Calculated properties

1. HfTi3Si8 (C2), As replacing Si (AsSi) (next to 2 Si and 4 Ti), 1 in 24: MS2 (remark: doubtful: it includes the strain energy of another functional's geometry) energy of substitution 0.33 eV
2. Cu2S (Cmcm), As substituting for S, 1 in 8: DFT-LDA (remark: doubtful: it includes the strain energy of another functional's geometry) energy of substitution 1.27 eV
3. InGa2AlAs4 (R3m), Ru replacing Ga (RuGa) (site 1 of 4), 1 in 12: DFT (PBEsol) (remark: doubtful: it relaxed to a cell whose proportions differ from the given one's by over 8%) energy of substitution 2.26 eV
4. Co3PdSi4 (R3), Ga replacing Co (GaCo), 1 in 12: r2SCAN meta-GGA (remark: doubtful: it includes the strain energy of another functional's geometry) energy of substitution 3.10 eV
5. Y2CH2 (P-3m1), B replacing C (BC), 1 in 6: PET-MAD-S 1.6 (machine-learned potential) energy of substitution 1.61 eV
6. TiNbAlC (P-6m2), Sn replacing Al (SnAl) (next to 6 Al and 6 Nb), 1 in 8: r2SCAN+rVV10 (remark: doubtful: it includes the strain energy of another functional's geometry) energy of substitution 0.27 eV
7. Ti3SeS2 (P-6m2), Mn replacing Ti (MnTi) (next to 3 S and 3 Se), 1 in 12: AM05 (remark: doubtful: it includes the strain energy of another functional's geometry) energy of substitution 2.51 eV
8. GeSi5N8 (Pm), In replacing Si (InSi) (site 4 of 5), 1 in 10: SevenNet-l3i5+D3(BJ) (machine-learned potential) energy of substitution 6.33 eV